First-principles data

r²SCAN predicts that InPd<sub>2</sub>Ta (space group P4/mmm, no. 123) has an occupation n_4d per Pd atom of 9.2, a palladium 4d band centre (filled states only, Fermi level at zero) of -3.76 eV, an occupation n_5d per Ta atom of 3.9, a tantalum 5d band centre (filled states only, Fermi level at zero) of -2.45 eV, an occupation n_5s per In atom of 1.0 and an indium 5s band centre (filled states only, Fermi level at zero) of -6.69 eV.
r²SCAN predicts that inverse Heusler GaMn<sub>2</sub>Ni (space group F-43m, no. 216) has a stiffness coefficient c<sub>11</sub> of 124 GPa, a stiffness coefficient c<sub>12</sub> of 120 GPa and a stiffness coefficient c<sub>44</sub> of 107 GPa.
r²SCAN gives B<sub>2</sub>Mg<sub>2</sub>NbRh<sub>5</sub> (space group P4/mbm, no. 127) an intraband plasma frequency of 2.87 eV, a root-mean-square Fermi velocity of 3.46 ×10⁵ m/s, a product of resistivity and mean free path of 25.4 ×10⁻¹⁶ Ω m², a minimum plasma frequency of 2.71 eV, a largest principal plasma frequency of 2.95 eV and a ρλ product along the best axis of 20.2 ×10⁻¹⁶ Ω m².
r2SCAN+U gives Np(SO4)2 (space group C2/m) a depth of the other spin channel's band edge below the valence band maximum of 0.23 eV and a CBM offset between the two spin channels of 1.09 eV.
r2SCAN shifted to the HSE06 gap gives F<sub>6</sub>PuRbTl<sub>2</sub> (space group P2<sub>1</sub>/c, no. 14) a long-wavelength refractive index of 1.63, a high-frequency dielectric constant of 2.66, an index of refraction at 589 nm of 1.66, a Δn (long-wavelength limit) of 0.023, a double refraction for 589 nm light of 0.027 and an Abbe value of 33.
r²SCAN predicts that Ba<sub>2</sub>GaPd<sub>2</sub> (space group Fdd2, no. 43) has a lightness (L*) of 74, a color coordinate a* of 4, a CIELAB b* of 5 and a chroma C* of 7.
r²SCAN predicts that Cl<sub>2</sub>Yb (space group Pbca, no. 61) has a compression modulus of 37 GPa.
r²SCAN gives Fe<sub>2</sub>La<sub>2</sub>NSi<sub>2</sub> (space group C2/m, no. 12) a La-site V<sub>zz</sub> of -2.82 ×10²¹ V/m², an asymmetry parameter of the electric field gradient at La of 0.92, a La quadrupolar coupling magnitude of 14.0 MHz, a highest ν<sub>NQR</sub>(La) of 2.73 MHz, a Fe-site V<sub>zz</sub> of 1.01 ×10²¹ V/m² and an asymmetry parameter of the electric field gradient at Fe of 0.98.
r2SCAN+rVV10 gives CCl<sub>2</sub>OPt (space group P4<sub>2</sub>/m, no. 84) (remark: elastically unstable) a ρ of 4.69 g/cm^3.
r²SCAN gives TiW (space group Amm2, no. 38) a Ti 3d contribution to N(E<sub>F</sub>) in states per eV per Ti atom of 1.05 and a W 5d contribution to N(E<sub>F</sub>) in states per eV per W atom of 0.54.
r2SCAN+rVV10 predicts that LaSb<sub>2</sub> (space group P2<sub>1</sub>/c, no. 14) has a total DOS at the Fermi energy calculated with SOC of 0.03 per eV per atom.
r2SCAN+rVV10 predicts that C<sub>15</sub>H<sub>10</sub>N<sub>2</sub>OS (space group P-1, no. 2) has a m*<sub>h</sub> (∥ [1−10]) of 1.4 mₑ.